First-principles data

Formula & Case & Method & Remark & Result & experiment \\
\hline
gas-phase dissociation ZnEt(SMe) → ZnEt + SMe & - & B2GP-PLYP-D3(BJ)//ωB97X-D3(BJ) & not checked against measurements & ΔE_diss(0 K) 3.28 eV & - \\
tetragonal perovskite barium titanate & Zn atom occupying a Ti lattice site & r2SCAN with HSE06 band edges & the perfect host is probably unstable at 0 K; a further charge may be stable & most positive stable charge state 0.00 e; minimum stable charge state -2 e & - \\
Tl-doped Si (Fd-3m, 7.7×10²⁰ cm⁻³, 1.56 at.% substitutional Tl) & ordered array of charge-neutral dopants, undoped r2SCAN cell parameters, dopant point group -43m & DFT-r2SCAN & not checked against measurements & average first-shell distance around thallium 2.532 angstrom; displacement of the Tl atom from its ideal lattice site 0.00 angstrom; average first-shell distance around the replaced atom in the undoped lattice 2.357 angstrom & - \\
hydrogen-terminated 4H-SiC (000-1) with bilayer-height steps & reaction Cl(g) + H* → HCl(g) (abstraction by a radical) at a surface Si atom at a step's edge, periodic surface cell, 2.62 nm² & RPBE//r2SCAN+rVV10 & not checked against measurements; a carrier lies partly on the slab's underside; the surface has already gained unpaired spins & reactant adsorption energy (negative if bound) -1.00 eV & - \\
Nb(110) with 3.3 F/nm² on the terrace & etch step *NbF + *F → NbF2(g) (the Nb is an adatom, and takes F from the terrace), 1.23 nm^2 surface supercell & rev-vdW-DF2//r2SCAN+rVV10 & not checked against measurements & ΔEr for forming the adsorbed products, before they desorb 0.53 eV; energy change to the adsorbed product in its lowest-energy binding mode found -0.38 eV & - \\
free pair of neutral nickel and bromine atoms & energetically lowest electronic state obtained & scalar-relativistic r2SCAN & - & E_HOMO at R = 0.6 Å -2.31 eV; E_HOMO at R = 0.7 Å -2.21 eV; E_HOMO at R = 0.8 Å -4.72 eV; E_HOMO at R = 0.9 Å -5.52 eV; E_HOMO at R = 1 Å -6.19 eV; E_HOMO at R = 1.1 Å -5.96 eV & - \\
amorphous In-Ga-Zn oxide (In:Ga:Zn = 1:4:1) & O atom (bonded to 3 Ga at 1.85 to 1.94 Å), defect-free, quenched sample 2 & LAK on r2SCAN geometries & such values missed their lab check; a learned potential made the glass & ¹⁷O NMR quadrupolar coupling parameter C_Q 5.14 MHz & - \\
gaseous GeH2(C2H4) & name: (ethylene)dihydridogermanium & binary-encounter-Bethe (BEB) theory on Hartree-Fock orbitals with an ωB97M-V threshold & not checked against measurements & σ_ion (total, electron impact, 70 eV) 9.96 Å²; σ_ion (total, electron impact, 100 eV) 9.31 Å²; σ_ion (total, electron impact, 200 eV) 6.98 Å²; σ_ion (total, electron impact, 500 eV) 3.92 Å²; σ_ion (total, electron impact, 1000 eV) 2.34 Å² & - \\
SiCl4 at the CH3-terminated Si(111) surface, one CH3 per topmost Si & 0.87 intact molecules per nm² & r2SCAN+rVV10 & - & E_def,surf 0.00 eV; adsorbate distortion energy 0.00 eV; interaction energy of the deformed adsorbate and surface -0.32 eV; nonlocal vdW term of the adsorption energy -0.23 eV; ZPE change on adsorption 0.01 eV; highest-frequency harmonic mode of the adsorbate 614 cm⁻¹ & - \\
F_O defect in a-In-Ga-Zn-O with a cation ratio of In:Ga:Zn = 2:1:2 & charge -1, as a fluoride ion, with two electrons trapped near it, with F bonded to Zn at 1.91 Å, In at 2.29 Å, In at 2.29 Å & DFT-r2SCAN & a learned potential made the glass; in a larger cell the conduction band may take its electrons & highest harmonic frequency from a partial Hessian of the defect atoms only 420 cm⁻¹; net Bader charge of that fluorine atom -0.80 e & - \\
process SiHFBrI(g) + e⁻ → SiHBrI(g) + F⁺(g) + 2e⁻ & - & B2GP-PLYP-D3(BJ)//ωB97X-D3(BJ) & not checked against measurements & thermochemical threshold at 0 K 23.70 eV & - \\
gas-phase dissociative ionization e⁻ + BH2(OEt) → BH(OEt) + H⁺ + 2 e⁻ & - & r2SCAN-D4//ωB97X-D3(BJ) & not checked against measurements & thermochemical threshold at 0 K 17.82 eV & - \\
amorphous Si44O66 (SiOₓ, x = 1.5) & reaction Si-O + H2O → Si-OH + H-O of one molecule with one Si-O bond, average of 3 typical bonds & r2SCAN+rVV10 & this method missed its lab check on reaction energies; the glass is a bond-switching model; at some sites the attacked bond doesn't fully break & net reaction energy E_rxn (reference: molecule in vacuum and empty glass matrix, negative values favorable) 0.46 eV & - \\
complexation reaction [TaF4(OH)(H2O)] + HF → [TaF5(H2O)2] in water & - & r2SCAN-D4/SMD//B3LYP-D4 with 12 explicit outer waters & not checked against measurements, and ωB97M-V/SMD's mean absolute error on binding constants is 1.8 log units & decimal logarithm of the equilibrium constant K at 25 °C -1.1 & - \\
aqueous conversion of [B(H3SiO4)(OH)3]⁻ (tetrahedral, singlet, ligand bound by 1 O, protonated at O ×3) to [B(H2SiO4)(OH)2]⁻ (trigonal planar, singlet, ligand bound by 1 O, protonated at O ×2) & balanced by liquid water; ligand, in any protonation state: silicate & r2SCAN-D4/SMD//B3LYP-D4 with no outer waters & not checked against measurements & standard Gibbs free energy change at 25 °C 2.7 kJ mol⁻¹ & - \\
amorphous HfO2 with 6.7 OH per nm² & reaction pyrrole → NC4H4* + H* (by N-H scission), 1.19 nm² cell, gas at 10 Pa & transition-state theory on rev-vdW-DF2//r2SCAN+rVV10 & this method missed its lab check on sticking probabilities; a higher saddle may lie on the way; an approximate top, which may be no true saddle; one patch of a glass that a learned potential made; with estimated vibrations & log10 of the forward rate constant from the adsorbed state (s⁻¹) at 250 °C 7.0 & - \\
an isolated pair of neutral H and B atoms & lowest electronic state found, head-on collision, by centre-of-mass energy & scalar-relativistic CCSD(T) & not checked against measurements & r_min(E = 1 eV) 0.784 angstrom; r_min(E = 3 eV) 0.730 angstrom; r_min(E = 10 eV) 0.613 angstrom; r_min(E = 30 eV) 0.4563 angstrom; r_min(E = 100 eV) 0.2671 angstrom; r_min(E = 300 eV) 0.1335 angstrom & - \\
pyrite-type rhodium ditelluride & r2SCAN lattice parameters and atomic positions & r2SCAN + Boltzmann transport with a constant mean free path & not checked against measurements & orbital MR (B ⊥ I, Bλ = 100 T nm, three-axis average) 1.5 %; orbital MR (B ⊥ I, Bλ = 1000 T nm, three-axis average) 40 %; orbital LMR at B × MFP = 100 T nm (mean of three axes) 0.91 %; orbital LMR at B × MFP = 1000 T nm (mean of three axes) 25 % & - \\
polar Pca2₁ phase of HfO2 with 3.12 cat.% Nb and N on 1.56% of anion sites & σ = 0, Hf31NbO63N SQS (one configuration), lowest path found for P reversal of 32 f.u., no constraint on the path & r2SCAN+rVV10 & - & transition-state volume per cation 32.79 Å^3; theoretical electronic band gap (at the transition state) 3.64 eV & - \\
2H-aluminum nitride & Si atom occupying a N lattice site, charge +2, spin 3/2, about C3v symmetry, nucleus: Al with 4 N at 1.85 to 1.94 Å and 1 Al at 2.61 Å, 4.6 Å from the atom with the most spin, mean of 3 alike & r2SCAN on HSE06 geometries & the isotropic part lacks core polarization & ²⁷Al isotropic hyperfine coupling constant 4.38 MHz; axial part b of the aluminum-27 hyperfine interaction (A∥ = A_iso + 2b) 0.84 MHz & - \\
amorphous SiO2 with 4.1 OH groups/nm² & N atom (in C16H41HfN4; bonded to H, 2 C and Hf; donating an H bond to O) of reacted Hf(NEt2)4 (turned into C16H41HfN4 (with H from the slab, on O)), adsorbed at a surface density of 0.34 × 10¹⁴ per cm² & r2SCAN+rVV10 & one small patch, and a learned potential made the glass; the surface is metastable, as it has a lower form; other products may be lower & bond length d(N-H) 1.02 angstrom; bond length d(N-C) 1.49 angstrom; bond length d(N-Hf) 2.45 angstrom; H···O distance of the donated hydrogen bond 2.12 angstrom; Δz above the uppermost heavy atom of the adsorbate-free surface 2.3 angstrom & - \\
polar o-Hf0.5Zr0.5O2 with 6.25% of the cations replaced by Sn & (111) film, in-plane biaxial strain 0%, a single quasi-random Hf15Zr15Sn2O64 configuration & DFT (LDA) & not checked against measurements & ⟨ε^S⟩, static relative permittivity 22.5; low-frequency dielectric constant along the growth direction at constant strain 22.3; orientationally averaged ε∞ 5.32; static dielectric constant along the long a axis at fixed strain 19.8; strain-clamped static dielectric constant εbb 24.4; static dielectric constant along the polar c axis at fixed strain 23.3 & - \\
a 2-atom W cluster on bare MgO(100) & lowest flat-lying form & r2SCAN+rVV10 & - & shortest W-W internuclear distance in the cluster 2.19 angstrom; min. distance to a surface oxygen atom 2.05 angstrom; net Bader charge of the cluster -0.25 e; cluster net spin magnetic moment from Hirshfeld analysis 0.0 μB; binding energy of the cluster to the surface, relative to the free cluster in the same frozen geometry (positive if bound) 2.68 eV & - \\
gaseous BOF2 & name: difluorooxoboron & binary-encounter-Bethe (BEB) theory on Hartree-Fock orbitals with an ωB97M-V threshold & not checked against measurements & Maxwell-averaged electron ionisation rate coefficient ⟨σv⟩ at Te = 2 eV 5.5e-18 m³/s; Maxwell-averaged electron ionisation rate coefficient ⟨σv⟩ at Te = 3 eV 1.1e-16 m³/s; Maxwell-averaged electron ionisation rate coefficient ⟨σv⟩ at Te = 5 eV 1.5e-15 m³/s; Maxwell-averaged electron ionisation rate coefficient ⟨σv⟩ at Te = 10 eV 1.5e-14 m³/s & - \\
reaction Ti(N(CH3)2)3(Cp)* + H* → Ti(N(CH3)2)3* + CpH* on N/Ti-terminated TiN(100) & - & harmonic transition-state theory on r2SCAN+rVV10//rev-vdW-DF2 & the same calculation in rev-vdW-DF2 missed its lab check on barriers; the path may rise further; a lower path, on which other bonds change too, may exist; only an estimate, as no saddle converged & log10 of the forward reaction rate per site in s⁻¹ at unit coverages and 200 °C -8.6; log10 of the forward reaction rate per site in s⁻¹ at unit coverages and 300 °C -4.7; log10 of the forward reaction rate per site in s⁻¹ at unit coverages and 400 °C -1.9; base-10 logarithm of the per-site reverse rate constant in s⁻¹ at 300 °C and unit coverages -13.2 & - \\
wurtzite gallium nitride & Fe atom occupying a Ga lattice site, total magnetization (μB): 5 for q = 0, 4 for q = -1 & DFT-r2SCAN & one charge would lose its carrier to a band; this level is far from its measurements; this method missed its lab check & transition level ε(0/-) measured from the VBM 2.48 eV; transition level ε(0/-) measured down from the CBM -0.11 eV & GaN (P63mc): defect level below the conduction band = 0.5 eV (for Fe, acceptor-like trap, approximate), defect level below the conduction band = 0.58 eV (for Fe, acceptor, Ga site, trap E3, DLTS activation energy) \\
adsorbate-free Rh (111) facet & surface Rh atom (bonded to 9 Rh, and to C of the adsorbate; 0.1 Å above the adsorbate-free surface's top heavy atom; one of 3 alike) beside reacted COS (split into CO (on Rh) and S (on Rh)), adsorbed at a surface density of 1.01 × 10¹⁴ per cm² & r2SCAN ΔSCF on r2SCAN+rVV10 geometries & its lab check passed, but had no case like this; other products may be lower & binding energy Eb of the rhodium 3d5/2 level with respect to the Fermi energy after calibration to one experimental line 306.90 eV; binding energy offset of the rhodium 3d5/2 photoemission peak from the substrate's own peak -0.32 eV; Rh 3d5/2 initial-state shift vs. the substrate line -0.44 eV; Rh 3d5/2 XPS shift due to final-state effects, measured from the substrate's own peak 0.12 eV & - \\
amorphous In-Ga-Zn oxide (In:Ga:Zn = 4:1:1) & O atom (bonded to 4 In; 2.92 Å from the defect) at an O vacancy holding one H (charge -1; as H on metal; the missing O was bonded to 3 In and 1 Zn; nearest metals Ga at 1.7 Å, In at 1.7 Å, In at 2.5 Å, In at 2.9 Å and Zn at 3.2 Å) & LAK on r2SCAN geometries & such values missed their lab check; a learned potential made the glass; metals trap two of the electrons, and in HSE06 such forms are almost never as stable as charge +1 & ¹⁷O NMR quadrupolar coupling parameter C_Q 1.69 MHz & - \\
amorphous MoO3 with 4.1 OH per nm² (a model of molybdenum's native oxide) & reaction O-H* + MoCl5 → O-MoCl4* + HCl at a full inhibitor layer of butanethiol (bound by BuSH + OH* → C4H9S* + H2O; 4.1 per nm²), less one molecule per cell,, 1.46 nm² cell, gas at 10 Pa & transition-state theory on rev-vdW-DF2//r2SCAN+rVV10 & not checked against measurements; from a constrained structure, not a true saddle; one patch of a glass that a learned potential made; the products lie above the transition state; with estimated vibrations & activation energy for reaction out of the adsorbed state from the Arrhenius equation at 400 °C 0.44 eV; log10 of the forward rate constant from the adsorbed state (s⁻¹) at 400 °C 10.3; log10 of the fraction of impinging molecules that react at 400 °C -2.2 & - \\
low-density amorphous InGaZnO4 (5.24 g/cm³) & O atom (of a hydroxyl; neighbours Zn at 2.03 Å (which has 5 O), In at 2.14 Å (3 O); H at 0.977 Å; 0.98 Å from the defect) at interstitial H (charge -1; as a hydroxyl; nearest metals Zn at 2.5 Å, Ga at 2.5 Å, In at 2.6 Å, In at 2.7 Å and Zn at 3.0 Å) & DFT-r2SCAN & not checked against measurements; a learned potential made the glass; metals trap two of the electrons, and in HSE06 such forms are almost never as stable as charge +1; includes a lasting rearrangement of the glass; without the cell's charged background, about 0.2 eV higher per unit of positive charge; with the core hole its sign may differ & O 1s binding energy shift without final-state effects, relative to the O average in the defect-free film 0.20 eV; initial-state chemical shift of the O 1s XPS binding energy from the same atom's defect-free value 0.41 eV & - \\
one W atom on free-standing graphene with a single C vacancy, at 4% biaxial tension & - & HSE06+rVV10 on r2SCAN+rVV10 geometries & not checked against measurements; leaving the opening costs more & permeation barrier across the sheet, referenced to the landing site 2.46 eV & - \\
gas-phase dissociative ionization e⁻ + Ga(EtCp)Me → Ga(EtCp)⁺ + CH3 + 2 e⁻ & - & ωB97M-V//ωB97X-D3(BJ) & not checked against measurements & thermochemical threshold at 0 K 8.08 eV & - \\